{"formula": "amorphous multicomponent oxide with In, Ga and Zn cations in a mole ratio of 1:3:6", "case": "Zn atom (bonded to 5 O; to 4 O without the defect; 3.89 Å from the defect) at an O vacancy holding two H (charge 0; as two H on metals; the missing O was bonded to 1 Ga and 3 Zn; nearest metals Ga at 1.6 Å, Zn at 2.1 Å, Zn at 2.2 Å, Zn at 2.7 Å and Zn at 3.4 Å)", "xc": "LAK on r2SCAN geometries", "remark": "such values missed their lab check; a learned potential made the glass", "quadrupole coupling C_Q of ⁶⁷Zn [MHz]": -10.6}
{"formula": "amorphous ternary oxide containing gallium and zinc in a mole ratio of 1 to 5", "case": "Zn atom (bonded to 4 O at 1.92 to 2.07 Å), quenched, defect-free, sample ID 6", "xc": "LAK on r2SCAN geometries", "remark": "such values missed their lab check; a learned potential made the glass", "quadrupole coupling C_Q of ⁶⁷Zn [MHz]": -17.7}
{"formula": "amorphous multicomponent oxide with In, Ga and Zn cations in a mole ratio of 1:1:2", "case": "Zn atom (bonded to 4 O; 2.82 Å from the defect) at interstitial H (charge -1; as H on metal; nearest metals Ga at 1.7 Å, Zn at 2.2 Å, In at 2.2 Å, Zn at 2.8 Å and In at 3.1 Å)", "xc": "r2SCAN", "remark": "such values missed their lab check; a learned potential made the glass; usually not the lowest form at this charge", "quadrupole coupling C_Q of ⁶⁷Zn [MHz]": 13.1, "field-gradient asymmetry η": 0.89}
{"formula": "amorphous ternary oxide containing indium and zinc in a mole ratio of 1 to 1", "case": "Zn atom (bonded to 3 O and 1 H; to 4 O without the defect; 1.77 Å from the defect) at an O vacancy holding one H (charge -1; as H on metal; the missing O was bonded to 1 In and 2 Zn; nearest metals Zn at 1.7 Å, In at 1.9 Å, Zn at 2.0 Å, Zn at 3.1 Å and Zn at 3.4 Å)", "xc": "r2SCAN", "remark": "such values missed their lab check; a learned potential made the glass; it may ionize in a larger cell; metals trap two of the electrons, and in HSE06 such forms are almost never as stable as charge +1", "quadrupole coupling C_Q of ⁶⁷Zn [MHz]": -20.2, "field-gradient asymmetry η": 0.65}
{"formula": "amorphous multicomponent oxide with In, Ga and Zn cations in a mole ratio of 2:1:1", "case": "Zn atom (bonded to 6 O at 2.07 to 2.21 Å), quenched, defect-free, sample ID 8", "xc": "LAK on r2SCAN geometries", "remark": "such values missed their lab check; a learned potential made the glass", "quadrupole coupling C_Q of ⁶⁷Zn [MHz]": 8.5}
{"formula": "amorphous ternary oxide containing gallium and zinc in a mole ratio of 2 to 1", "case": "Zn atom (bonded to 4 O; 3.99 Å from the defect) at interstitial H (charge -1; as H on metal; nearest metals Ga at 1.6 Å, Ga at 2.5 Å, Ga at 2.9 Å, Ga at 3.0 Å and Ga at 3.2 Å)", "xc": "r2SCAN", "remark": "such values missed their lab check; a learned potential made the glass; usually not the lowest form at this charge", "quadrupole coupling C_Q of ⁶⁷Zn [MHz]": 26.4, "field-gradient asymmetry η": 0.05}
{"formula": "amorphous In-Zn oxide (In:Zn = 2:1)", "case": "Zn atom (bonded to 5 O at 2.00 to 2.24 Å), defect-free, quenched sample 4", "xc": "LAK on r2SCAN geometries", "remark": "such values missed their lab check; a learned potential made the glass", "quadrupole coupling C_Q of ⁶⁷Zn [MHz]": 18.6}
{"formula": "amorphous ternary oxide containing indium and zinc in a mole ratio of 1 to 3", "case": "Zn atom (bonded to 5 O at 2.02 to 2.13 Å), quenched, defect-free, sample ID 5", "xc": "LAK on r2SCAN geometries", "remark": "such values missed their lab check; a learned potential made the glass; the sign means little, as η is near 1", "quadrupole coupling C_Q of ⁶⁷Zn [MHz]": 5.1}